## the gas-phase dissociative ionization e⁻ + SnFCl2 → SnFCl + Cl⁺ + 2 e⁻
ωB97M-V//ωB97X-D3(BJ) results
remark: not checked against measurements
E_th (thermochemical, 0 K): 14.70 eV